Simulation summary

- Sc2HfWO (space group P4/mmm): LAK electronic density of states near the Fermi level (within about 0.2 eV) 0.458 states/eV per atom
- Sr2ZrFeO6 (space group Fm-3m): r²SCAN+rVV10 (remark: doubtful: the run may have ended in a false, metastable or unconverged electronic or spin state) electronic density of states near the Fermi level (within about 0.2 eV) 0.418 states/eV per atom, spin polarisation in the vicinity of the Fermi level -99.35 %, largest on-site spin moment 1.792 μ_B
- LiMgLaPd2 (space group I-4m2), +1.6% uniaxial strain along [100], other dimensions held: WC electronic density of states near the Fermi level (within about 0.2 eV) 0.488 states/eV per atom
- CdZr3N4 (space group I4/mmm): r²SCAN+D3(BJ)+SOC electronic density of states near the Fermi level (within about 0.2 eV) 0.254 states/eV per atom
- La2IrTe (space group R-3m): DFT-LDA electronic density of states near the Fermi level (within about 0.2 eV) 0.603 states/eV per atom, avg. Fermi velocity vF 4.522 10⁵ m/s
- LuPd (space group Pm-3m), lattice parameters set to ScPd values: GGA-PBEsol electronic density of states near the Fermi level (within about 0.2 eV) 0.510 states/eV per atom, avg. Fermi velocity vF 8.183 10⁵ m/s
- Ti3Ag2NiGaAl2 (space group Amm2): r²SCAN+rVV10 electronic density of states near the Fermi level (within about 0.2 eV) 0.641 states/eV per atom
- Au2GeSe3 (space group Imm2): rev-vdW-DF2 electronic density of states near the Fermi level (within about 0.2 eV) 0.351 states/eV per atom
- TiW2Ru (space group Immm): GGA-PBEsol electronic density of states near the Fermi level (within about 0.2 eV) 0.608 states/eV per atom, avg. Fermi velocity vF 5.318 10⁵ m/s, GH 126.9 GPa, polycrystalline Young's modulus (Hill) 329.3 GPa, free-carrier plasma energy averaged over all directions 5.912 eV, ⟨ρλ⟩ (orientational average) 8.816 10⁻¹⁶ Ω m²
- Ta2GaC MAX phase (space group P63/mmc), uniaxial ε_[1-100] = +2.4%, ε⊥ = 0: HSE electronic density of states near the Fermi level (within about 0.2 eV) 0.325 states/eV per atom, strain energy Es 9.399 meV/atom, stress along the uniaxial loading direction (positive for tension) 8.186 GPa
- Nb2V3Al (space group R-3m), +2.4% (11-20) biaxial strain: r²SCAN+SOC electronic density of states near the Fermi level (within about 0.2 eV) 0.994 states/eV per atom, strain energy Es 13.04 meV/atom, mean in-plane stress σ∥ (positive = tensile) 5.550 GPa
- FeB-type LaSi (space group Pnma): DFT-LDA electronic density of states near the Fermi level (within about 0.2 eV) 0.884 states/eV per atom